DFT results

* orthorhombic VNa3As2Cl2 (Fmm2, #42), P = 1 GPa: vdW-DF-cx (remark: doubtful) electron band mass 2.65 mₑ
* orthorhombic SrH4O3 (Pmc2_1, #26), under biaxial strain of -1.6% in the (100) plane: optB88-vdW (remark: doubtful) hole effective mass (harmonic mean over directions) 2.696 mₑ
* face-centered cubic Co: GGA-PBE bulk modulus B 211 GPa [expt.: bulk modulus = 187 GPa (fcc)]
* monoclinic HfZrCN (Cm, #8), lattice fixed to that of TiHfCN: r²SCAN theoretical energy gap 0.00 eV
* cubic TiAlCaLaO6 (F-43m, #216): GGA-PBE electron band mass 1.04 mₑ
* Pb3ZrSn2O9 (Cmmm): SevenNet-0 (machine-learned potential) (remark: without LO-TO splitting) highest optical phonon frequency at Γ 759 1/cm
* hexagonal ScInO3 (P6_3/mmc, #194): MACE-MPA-0 (machine-learned potential) bulk modulus B 141 GPa
* tetragonal BiOBr (P4/nmm), +1.5% uniaxial strain along [100], other dimensions held: optB88-vdW lowest Γ-point phonon frequency excluding acoustic modes (imaginary reported as negative) 46.46 1/cm